Calculated properties

We ran r2SCAN+rVV10 on the etch step (*Si)2(*SiH)SnF + HF(g) → (*Si)(*SiH)SnF2 + *SiH (HF breaking the Sn-Si back bond; Sn in place of the reacting Si atom) on Si(100)-(2×1), with one H on each dimer atom (1.18 nm² cell) and found that its change in outward dipole moment per cell from the initial surface to the transition state is -0.11 e Å, its Hirshfeld charge at the saddle point on the Si atom taking part in the reaction is -0.03 e, its Hirshfeld charge at the saddle point on the Sn atom taking part in the reaction is 0.40 e, its Hirshfeld charge at the saddle point on the F atom taking part in the reaction is -0.18 e, its Hirshfeld charge at the saddle point on the H atom taking part in the reaction is 0.03 e and its outward supercell dipole with surface-bound products minus that of the starting surface is -0.22 e Å.

When the etch step (*O)2SiF2 + COF2(g) → (*O)SiF3 + *OCOF (COF2 breaking the Si-O back bond; once the site has reacted with 1 HF) on α-cristobalite SiO2(101) with 4.9 single silanols per nm² (1.63 nm² cell) is calculated with r2SCAN+rVV10, the outward supercell dipole with surface-bound products minus that of the starting surface is 0.12 e Å.